First-principles data

DFT (r2SCAN) gives antifluorite magnesium silicide a mean Bader atomic volume of magnesium of 7.1 Å3 and a mean Bader atomic volume of silicon of 49.4 Å3.

r2SCAN+rVV10 gives IrBa6Sb2 [P21/c] a net magnetization of 0.11 μB/atom.

hybrid DFT (HSE06) gives FeRaAtO6 [P312] a calculated smallest direct gap of 1.93 eV and a calculated band gap including spin-orbit coupling of 1.91 eV.

DFT (r2SCAN) predicts that Zn8Rh3 [C2/m] has an intensity reflection coefficient at 450 nm of 43 %, an intensity reflection coefficient at 550 nm of 49 %, an intensity reflection coefficient at 633 nm of 55 % and an intensity reflection coefficient at 650 nm of 56 %.

DFT (r2SCAN) predicts that AgPd4Se8 [F-43m] has a real part of the dielectric function at 633 nm of 3.5 and an ε2 at 633 nm of 22.

DFT (r2SCAN) predicts that In5Sc4Sr [P4/mmm] has an atomic volume of 24.2 Å³ per atom.

DFT (r2SCAN) predicts that lithium tantalate [P213] has an average QTAIM charge of Li of 0.91 e, an average QTAIM charge of Ta of 3.03 e and an average QTAIM charge of O of -1.31 e.

r2SCAN+U gives Mo3CsO8 [P-3m1] a ΔHf of -2.08 eV atom⁻¹.

DFT (r2SCAN) predicts that Ir7Nd2 [R-3m] has an energy width ΔE of the hyperbolic window of 0.00 eV and an average interband ε₂ between 800 and 2500 nm of 62.

r2SCAN+U gives YbUB2O6 [R-3] a principal EFG component Vzz at the B site of 2.69 ×10²¹ V/m², a boron electric field gradient (EFG) asymmetry parameter of 0.03, a magnitude of the B quadrupole coupling constant of 2.64 MHz, a highest B NQR frequency of 1.32 MHz, a principal EFG component Vzz at the O site of -5.52 ×10²¹ V/m² and an oxygen electric field gradient (EFG) asymmetry parameter of 0.86.

r2SCAN+rVV10 gives β-NH4CH2O2N a calculated Eg of 5.53 eV.

r2SCAN+U+rVV10 predicts that ThMnBr6 [P-31m] has an effective mass of conduction electrons within the a–b plane of 11 m₀ and an electron effective mass along the c axis of 4.5 m₀.

r2SCAN+rVV10 predicts that Y8As3Te4Se [R-3m] has a principal EFG component Vzz at the As site of -0.72 ×10²¹ V/m², an arsenic electric field gradient (EFG) asymmetry parameter of 0.26, a magnitude of the As quadrupole coupling constant of 5.42 MHz, a highest As NQR frequency of 2.74 MHz, a principal EFG component Vzz at the Se site of 0.07 ×10²¹ V/m² and a selenium electric field gradient (EFG) asymmetry parameter of 0.00.

DFT (r2SCAN) predicts that IrRuSc4 [P4/mmm] has an electronic density of states at the Fermi level N(EF) of 0.64 per eV per atom.

r2SCAN+U+rVV10 shifted to the HSE06 gap predicts that CoTl3Rb3Br8 [R-3m] has a refractive index for 589 nm light polarised normal to the c axis of 1.85 and an index of refraction for c-polarized light (589 nm) of 1.89.

DFT (r2SCAN) predicts that Y5Mg4Ru [P4/mmm] has a net magnetization of 0.06 μB/atom.

DFT (r2SCAN) predicts that SnNi2Ca [P63/mmc] has an interband ε2 at 0.5 eV of 9.6, an interband ε2 at 0.75 eV of 4.3, an interband ε2 at 1 eV of 6.3, an interband ε2 at 1.25 eV of 15, an interband ε2 at 1.5 eV of 11 and an interband ε2 at 2 eV of 9.1.

r2SCAN+rVV10 predicts that Rb2Cu2AuBr6 [C2/m] has a principal EFG component Vzz at the Rb site of 1.70 ×10²¹ V/m², a rubidium electric field gradient (EFG) asymmetry parameter of 0.90, a magnitude of the Rb quadrupole coupling constant of 5.47 MHz, a highest Rb NQR frequency of 3.09 MHz, a principal EFG component Vzz at the Cu site of 6.52 ×10²¹ V/m² and a copper electric field gradient (EFG) asymmetry parameter of 0.50.

DFT (r2SCAN) gives calcium thiogallate [Fddd] a calculated smallest direct gap of 3.25 eV. When it is measured, the band gap is 4.2 eV (orthorhombic).

hybrid DFT (HSE06) predicts that FeInCr2O8 [C2/m] has a calculated smallest direct gap of 1.09 eV.

r2SCAN shifted to the HSE06 gap gives KBiI3O10H [P-1] a long-wavelength index of refraction of 2.01, an optical dielectric constant of 4.05, a real part of the complex refractive index at 589 nm of 2.07, a Δn (long-wavelength limit) of 0.150, a Δn(589 nm) of 0.166 and a constringence of 23.

r2SCAN+rVV10 gives Sr3Mg2Cu2Sb4 [P-3m1] an average QTAIM charge of Sr of 1.42 e, an average QTAIM charge of Mg of 1.56 e, an average QTAIM charge of Cu of -0.24 e and an average QTAIM charge of Sb of -1.73 e.

DFT (r2SCAN) predicts that TiNpSrO6 [P-31c] has a magnetic polarization J of 0.088 T.

DFT (r2SCAN) predicts that BiGa4Mg5 [P4/mmm] has a principal EFG component Vzz at the Bi site of -27.0 ×10²¹ V/m², a bismuth electric field gradient (EFG) asymmetry parameter of 0.00, a magnitude of the Bi quadrupole coupling constant of 275 MHz and a highest Bi NQR frequency of 45.8 MHz.

hybrid DFT (HSE06) predicts that MnMg2BaH8 [P42/mmc] has a calculated smallest direct gap of 2.35 eV.

r2SCAN+rVV10 gives TiKPSe5 [C2/m] a second-order elastic constant C11 of 38.9 GPa, a second-order elastic constant C12 of 10.1 GPa, a second-order elastic constant C13 of 9.4 GPa, a second-order elastic constant C22 of 53.9 GPa, a second-order elastic constant C23 of 7.1 GPa and a second-order elastic constant C33 of 30.2 GPa.

DFT (r2SCAN) gives CuRhSi [P4/nmm] a Rh–Si nearest-neighbor distance of 2.32 angstrom and a Cu–Si nearest-neighbor distance of 2.43 angstrom.

DFT (r2SCAN) gives IrScSb [Pnma] a ΔHf of -0.89 eV atom⁻¹.

hybrid DFT (HSE06) gives Pb2NaK3O6 [C2/m] a calculated Eg of 2.65 eV.

hybrid DFT (HSE06) predicts that Dy3NdS6 [P21/m] (remark: 4f levels left out) has a calculated smallest direct gap of 1.81 eV.

DFT (r2SCAN) gives Au6Ge2Sb [C2/m] (remark: metallic, and in good metals electrons carry most of the heat) a Pugh ratio (K/G) of 5.67, a longitudinal sound velocity vL of 3.08 km/s, a shear wave velocity of 1.16 km/s, an average elastic wave velocity vm of 1.32 km/s, a TD of 145 K and a lower limit of lattice thermal conductivity of 0.41 W/(m K).

r2SCAN+rVV10 gives iron indium selenide [I-42m] a modulus of elasticity in shear of 17.9 GPa, a Young's modulus of 46.0 GPa, a Poisson's ratio ν of 0.29, a mass density of 5.25 g/cc, a bulk modulus (K) of 35.8 GPa and a universal anisotropy index A^U of 1.5.